Simulation summary

PBE+D3(BJ) run on SnSiO4 in P-421m, neutral Si vacancy, 24-atom cell, from the pure elements (remark: doubtful: it includes the strain energy of another functional's geometry) finished: E_f = 13.0 eV
r2SCAN+rVV10 run on NbO4Ti in I-4m2, (100)-oriented surface, film thickness 3.9 Å finished: mean density of states in a window of roughly ±0.2 eV centred on EF = 0.330 states/eV per atom
r²SCAN run on ClLi, thin (110)-oriented layer, about 7 Å thick, with silver in place of the outermost lithium finished: ionization potential = 6.2 eV
GGA-PBE run on ordered Ga0.5Al0.5N in Pmn21 finished: volume = 11 Å^3/atom
GGA-PBEsol run on GeSe2Sn3Te2 in Cm finished: mean Te–neighbor distance (6 nearest neighbors) = 3.045 angstrom, mean Se–neighbor distance (6 nearest neighbors) = 3.037 angstrom
PET-MAD-S 1.6 (machine-learned potential) run on AlAs6Ga2In3 in P3m1 finished: volume = 26 Å^3/atom
GGA-PBEsol run on Pb5S4Se2Sn in Cmmm finished: volume = 26 Å^3/atom
DFT-LDA run on Al6AsP4Sb in Cm, (010)-oriented surface, film thickness 17.9 Å finished: electron affinity = 4.6 eV
GGA-PBE run on AuPdSn8 in C2, neutral Sn vacancy (site 2 of 2), 30-atom cell, μi = μi(pure element) finished: E_f = 0.8 eV
PBE0@PBE run on ferroelectric LiO3Ta in R3c, (11-20)-oriented surface, film thickness 5.1 Å finished: theoretical smallest direct gap = 6.436 eV [experiment: bulk LiO3Ta (R3c): smallest direct gap = 4.9 eV (298 K)]
PBE0@PBE run on MgS in P63mc, (10-10)-oriented surface, film thickness 3.5 Å finished: ionization potential = 7.3 eV
HSE run on cubic Ag2O in Pn-3m, (111) surface, 5.4 Å film finished: theoretical smallest direct gap = 1.657 eV [experiment: bulk Ag2O (Pn-3m): band gap = 1.2 eV (approximate value)]
vdW-DF2 run on BrCl3N4Ti4 in Fmm2, free-standing 2D crystal, 2-layer slab finished: energy of cleavage = 0.3 J/m2
r²SCAN run on Ge2NiPd in Pmn21 finished: formation energy = -0.3 eV per atom
GGA-PBE run on CoGe2Mo in P21, (100)-oriented surface, film thickness 9.6 Å (remark: doubtful: it includes the strain energy of another functional's geometry) finished: surface formation energy = 1.6 J/m2
GGA-PBEsol run on GeN2Zn in R3m, neutral N vacancy (next to 1 Ge and 3 Zn), simulation box of 28 atoms finished: mean radial shift ⟨Δr⟩ of the defect's first neighbours (negative if inward) = -0.047 angstrom, largest host-atom relaxation distance = 0.202 angstrom
r²SCAN run on alpha-Ge, (111)-oriented surface, 13.3-Å-thick slab passivated with hydrogen finished: theoretical smallest direct gap = 0.491 eV
GGA-PBE run on C14 HfAl2 in P63/mmc, (10-10) surface, 9.1 Å film finished: mean NN distance = 2.729 angstrom, film thickness (nucleus to nucleus) = 8.066 angstrom, shortest interatomic contact = 2.476 angstrom
GGA-PBEsol run on BaKNa4 in P-6m2 finished: elastic constant C33 = 13.44 GPa, elastic constant C44 = 4.03 GPa, isotropic Poisson ratio (VRH) = 0.275
GGA-PBE run on AlGaSSe, free-standing 2D crystal finished: mixing energy relative to isostructural Al2SeS and Ga2SeS sheets = -17.39 meV/atom
DFT-LDA run on cubic CTi2, (001)-oriented surface, film thickness 4.3 Å finished: electron affinity = 3.9 eV
GGA-PBE run on Cu2InAlO4 in P-3m1, (11-20) surface, 4.7 Å film finished: ionization potential = 4.6 eV
vdW-DF-cx run on ordered WSe0.25S1.75 in Cm, P-on-S substitution (site 5 of 7), x_P = 14.3% finished: theoretical largest gap near EF = 0.346 eV, theoretical electronic gap between occupied and empty levels = 0.000 eV
r²SCAN run on HfN3TiZr in C2, F-on-N substitution (site 2 of 3), sublattice concentration 1/15 finished: mean density of states in a window of roughly ±0.4 eV centred on EF = 0.392 states/eV per atom